compound & system & theory & average distance between the defect Mg atom and 3 neighboring N atoms [Å] \\
\hline
beta-Si$_3$N$_4$ & defect pair of substitutional Mg on the Si site and substitutional Ti on the Si site, q = -1, point group C1 & HSE06 at r2SCAN's lattice & 1.932 \\